| Formula | Symmetry | Case | Method | Remark | Result |
|---|---|---|---|---|---|
| CaMgSc₂Zn₄ | R3̄m, rhombohedral | neutral calcium vacancy (VCa), 32-atom cell | r²SCAN | - | density of states within about 0.4 eV of the Fermi level 0.538 states/eV per atom |
| Ti₅AuIn₄(110) surface | P4/mmm, tetragonal | 8.3 Å film | PET-MAD-S 1.6 (machine-learned potential) | - | surface energy 1.40 J/m² |
| V4MoIr5 | P4/mmm | (110) surface, 7.7 Å film | LDA | doubtful: it includes the strain energy of another functional's geometry | surface energy 3.87 J/m² |
| MnFe2Ni | P3m1 | - | r²SCAN | - | volume 12.3 Å³ per atom |